VMgO3 in Cmcm, element: V
functional: r2SCAN+U+V (U and V by linear response)
band gap by r2SCAN+U+V: 5.20 eV